TASK on r²SCAN+rVV10 geometries gives a shorted capacitor of polar (Pca21) Hf0.5Zr0.5O2 (001) between B-ended ZrB2(0001) electrodes (8 cation planes thick, ordered alloy, AlB2-type ZrB2 strained to fit the film, abrupt single-domain model, polarization counted from cubic fluorite) (remark: the same calculation in HSE06 missed its lab check) a depth of the valence-band maximum below the electrode Fermi level (P toward the interface) of 2.30 eV.
spin-polarized r²SCAN+rVV10 on geometries relaxed without spin predicts that a short-circuited SrVO<sub>3</sub>(001)/Hf<sub>0.5</sub>Zr<sub>0.5</sub>O<sub>2</sub>(001)/SrVO<sub>3</sub>(001) capacitor with a polar Pca2_1 film and VO<sub>2</sub>-terminated electrodes (8 cation planes thick, ordered alloy, cubic perovskite SrVO3 strained to fit the film, abrupt single-domain model, polarization counted from cubic fluorite) (remark: the same calculation in HSE06 missed its lab check; the electrode is strained by up to 6.8%; an electrode reconstructed; sensitive to spin) has a depth of the valence-band maximum below the electrode Fermi level (P toward the interface) of 1.18 eV.